{"compound": "tetragonal ordered In₀.₅Ga₀.₃₇₅Al₀.₁₂₅Sb", "space_group": "P4̄m2, No. 115", "method": "DFT (r2SCAN)", "lattice constant a [Å]": 4.486, "lattice constant c [Å]": 25.43, "density [g/cm³]": 5.416, "mean distance to the nearest neighbour [Å]": 2.719}
{"compound": "monoclinic Y₅InN₆", "space_group": "P2/m, No. 10", "system": "(010) biaxial strain, ε = +0.8%", "method": "DFT (PBEsol)", "remark": "without LO-TO splitting", "highest zone-center phonon frequency [cm⁻¹]": 558}
{"compound": "cubic Sr₂InTaO₆", "space_group": "Fm3̄m, No. 225", "method": "DFT (r2SCAN)", "lowest optical phonon at the zone centre (negative if imaginary) [cm⁻¹]": -168.3}
{"compound": "ZrNbAlC", "space_group": "P-3m1", "method": "MACE-MPA-0 (machine-learned potential)", "shear modulus (Hill average) [GPa]": 84.06, "Young's modulus (Hill average) [GPa]": 209.7, "elastic constant C11 [GPa]": 241.8, "elastic constant C12 [GPa]": 85.88, "elastic constant C13 [GPa]": 83.47, "elastic constant C33 [GPa]": 254.2}
{"compound": "triclinic KAgMgSeS", "space_group": "P1̄, No. 2", "method": "DD-r2SCANH", "calculated band gap [eV]": 3.9}
{"compound": "MgGa2Se4", "space_group": "R-3m", "method": "mTASK", "mean electron effective mass [electron masses]": 0.20}
{"compound": "Mg2LaZn2", "space_group": "I4/mmm", "method": "DFT-LDA", "lowest optical phonon at the zone centre (negative if imaginary) [cm⁻¹]": 98.54}
{"compound": "ZrTiTa2Si2", "space_group": "P4mm", "method": "PET-OMat-S (machine-learned potential)", "highest zone-centre vibration of the computed cell [cm⁻¹]": 374.8, "energy of mixing from ZrTaSi and TiTaSi in the P4/nmm structure [meV/atom]": 11.46}
{"compound": "monoclinic Cu₂ZnSnS₂Se₂", "space_group": "C2, No. 5", "method": "DFT (r2SCAN)", "volume [Å³ per atom]": 21}
{"compound": "rhombohedral ordered Zn₀.₂₅Hg₀.₇₅Se₀.₂₅Te₀.₇₅", "space_group": "R3m, No. 160", "method": "DFT (PBEsol)", "lowest optical phonon at the zone centre (negative if imaginary) [cm⁻¹]": 15.71, "lattice thermal conductivity across the c axis at 300 K [W/(m K)]": 0.712, "lattice thermal conductivity along the c axis at 300 K [W/(m K)]": 0.774}
{"compound": "orthorhombic Ca₂RhNiZn", "space_group": "Imm2, No. 44", "method": "r2SCAN+rVV10", "formation energy [eV per atom]": -0.3}
{"compound": "hexagonal NaAgTe", "space_group": "P6₃/mmc, No. 194", "method": "SevenNet-0 (machine-learned potential)", "formation energy [eV per atom]": -0.5}
{"compound": "cubic Ir₂CuAl", "space_group": "Fm3̄m, No. 225", "method": "hybrid DFT (HSE06)", "calculated band gap [eV]": 0.0}
{"compound": "rhombohedral perovskite BiAlO₃", "system": "ε_biax = +2.4% in the (112̄0) plane, all other strains zero", "method": "DFT (PBEsol)", "static dielectric constant": 45, "experiment": "unstrained BiAlO3 (rhombohedral, R3c): static permittivity = 94.2 (ceramic, 298 K)"}
{"compound": "monoclinic ordered CdS₀.₂₅Te₀.₇₅", "space_group": "Cm, No. 8", "method": "DFT (r2SCAN)", "volume [Å³ per atom]": 33}
{"compound": "monoclinic KAsF₄", "space_group": "C2, No. 5", "method": "r2SCAN+D3(BJ)-ATM", "lowest optical phonon at the zone centre (negative if imaginary) [cm⁻¹]": 98.69, "mean electronic relative permittivity": 2.166, "long-wavelength refractive index (mean over directions)": 1.472}